hexagonal lanthanum(III) oxide (space group P-3m1), Si incorporated on the La sublattice, charge 0, spin 1/2, about Cs symmetry, nucleus: La with 7 O at 2.33 to 2.84 Å, 3.8 Å from the atom with the most spin by PBEsol on HSE06 geometries (remark: hardly checked against measurements for such a metal; this charge is never the stable one; probably depends on the cell's size; the orbital term is left out, and may be large; the isotropic part lacks core polarization) → isotropic hyperfine constant a_iso of ¹³⁹La 62.4 MHz, lanthanum-139 axial hyperfine parameter b (with A∥ = a + 2b) 5.66 MHz
clean (10-10) surface of GaN, C atom (in CHO2; bonded to H and 2 O) of reacted HCOOH (split into CHO2 (on Ga) and H (on N)), at a coverage of 1.01/nm² by r2SCAN ΔSCF on r2SCAN+rVV10 geometries (remark: not checked against measurements; other products may be lower) → C 1s CLS, initial-state component, relative to C bonded to H and 2 O in HCOOH(g) 0.75 eV
HI adsorbed on bare monoclinic HfO2(-111), coverage 0.76 per nm², intact by rev-vdW-DF2//r2SCAN+rVV10 (remark: not checked against measurements; at best metastable, as a reacted form is lower in r2SCAN+rVV10) → energy of adsorption, negative when adsorption is favorable -0.47 eV
intermediate of the gas-phase protolysis Ti(CH3)2Cp2 + HI → Ti(CH3)Cp2I + CH4, on the singlet surface, old Ti-C bond retained and new H-C bond formed, other reacting bonds absent by ωB97X-D3(BJ) → entropy minus the summed entropies of the isolated reactants, all at 1 bar and 298 K -148.1 J/(mol K), Ti···H separation in the additional bonding contact between the reactants 2.25 angstrom, Ti-H MBO (additional reactant–reactant bond) 0.12, Hirshfeld group charge Q of the atoms originating from the first reactant 0.58 e